Simulation summary

thermal ALD of Rh on Rh(100) using sequential pulses of Rh(hfac)(CO)₂, O₂ and H₂ (doses: 10 Pa for 2 s then 100 Pa for 10 s then 100 Pa for 10 s, with 5 s purges, hfac: hexafluoroacetylacetonate) was studied in a mean-field microkinetic model on RPBE//rev-vdW-DF2 (worse than guessing on published processes) (remark: this model missed its lab check; the model has no sink for the precursor's carbon, so any that stays limits growth; saturation is unsure, as dense layers rebuild the surface; etching; that may be false, as this functional puts deposition too far uphill; the outcome rests on a by-product's vapour pressure, which is very unsure; etching may be this functional's error), where its net per-cycle Rh growth at 400 °C equals -0.65 atoms/nm².
Within rev-vdW-DF2, the sublimation 1/2 Au2(C10H17N2)2(s) → AuC10H17N2(g) (C10H17N2 has SMILES CC1(C)CC2CC(C)(C)[N-]C2=N1) (molecular crystal, space group Pbca, 4 formula units per primitive cell) (remark: this method missed its lab check on differences between like compounds) is found to have a ZPE(gas) − ZPE(crystal) of -6.1 kJ mol⁻¹.
Within r2SCAN, a Ga atom (bonded to 4 O; 2.37 Å from the defect) at interstitial H (charge -1; as a hydroxyl; nearest metals Ga at 2.3 Å, Ga at 2.4 Å, In at 2.8 Å, In at 2.8 Å and Zn at 2.9 Å) in amorphous oxide with a metal composition of In:Ga:Zn = 1:1:2 (remark: such values missed their lab check; a learned potential made the glass; it may ionize in a larger cell; metals trap two of the electrons, and in HSE06 such forms are almost never as stable as charge +1; includes a lasting rearrangement of the glass; the sign means little, as η is near 1) is found to have a nuclear quadrupole coupling constant C_Q of ⁷¹Ga of -11.5 MHz and an asymmetry parameter of the nuclear quadrupole interaction of 0.90.
Within HSE06, O on N's site with added H near the interface of Si3N4 on the polar faces of GaN (1.4 Å into the GaN from interface 1, the Ga face, (0001), of GaN against Si3N4) (remark: one site in one model; its depth differs with its charge) is found to have a net spin magnetic moment in charge state +2 of 0.00 μB.
Within PBEsol on HSE06 geometries, the platinum–sodium complex (Pt_Si–Naᵢ) in diamond cubic elemental silicon (charge 0, spin 1/2, about C1 symmetry, nucleus: Na with 9 Si at 2.51 to 2.83 Å and 1 Pt at 2.67 Å, part of the defect, 2.67 Å from the atom with the most spin) (remark: the ground state is unsure; the isotropic part lacks core polarization) is found to have a ²³Na isotropic hyperfine coupling constant of 0.01 MHz and an axial component (A∥ − A_iso)/2 of the sodium-23 hyperfine tensor of 0.34 MHz.
thermal ALD of Co on Co(0001) from CoCl2, then SiH(CH3)3 (doses: 10 Pa for 2 s then 100 Pa for 10 s, with 5 s purges) was studied in a mean-field microkinetic model on RPBE//rev-vdW-DF2 (worse than guessing on published processes) (remark: this model missed its lab check; growth may be false or begin too cold, as the functionals may put it too far downhill; saturation is unsure, as dense layers rebuild the surface; no growth of Co, with solid C favoured), where its net per-cycle Co growth at 200 °C equals 0.038 atoms/nm² and its net per-cycle Co growth at 400 °C equals 0.0088 atoms/nm².
interstitial-type F defect near the boundary of non-crystalline HfO₂ on non-crystalline InGa₃Zn₂O₈ (5.4 Å into the amorphous InGa3Zn2O8 from interface 1, bonded to 1 Ga at charge +1, bonded to 2 Zn at charge -1) was studied in HSE06 (remark: one site in one model; this method missed its lab check), where its isotropic O-17 hyperfine coupling constant of the atom with the largest spin density, charge state 0 equals -50.7 MHz.
Within PBEsol ΔSCF on HSE06 geometries, an O atom (bonded to 2 Si at 1.63 to 1.64 Å with an angle of 166°; 2.8 Å from the defect's centre; 2.8 Å into the amorphous SiO2 from the Si/SiO2 interface at the channel's upper face) at interstitial H (charge 0; spin moment 1 μB; 1.3 Å into the amorphous SiO2 from the Si/SiO2 interface at the channel's upper face) in a stack of ZrO₂/SiO₂ gate stack on Si(001) (remark: atoms' shifts narrowly missed their lab check; one small model of the interface) is found to have an initial-state part of the O 1s CLS referenced to the defect-free amorphous SiO₂ mean line on the channel's upper face of 0.09 eV and a screening contribution to the O 1s CLS vs. the mean line in defect-free amorphous SiO₂ on the upper face of the channel of -0.13 eV.